- AlF2 on Ru(0001): rev-vdW-DF2 closest Al(ads)–Ru(surf) contact 2.59 angstrom, closest F(ads)–Ru(surf) contact 2.32 angstrom, length of the longest Al-F bond within the adsorbed species 1.74 angstrom
- Al(EtCp) adsorbed on Al-terminated RuAl(100): rev-vdW-DF2 closest Al(ads)–Ru(surf) contact 2.34 angstrom, shortest bond between an Al atom of the adsorbate and an Al atom of the surface 2.87 angstrom, d_max(C-C) within the adsorbate 1.53 angstrom, length of the longest Al-C bond within the adsorbed species 2.30 angstrom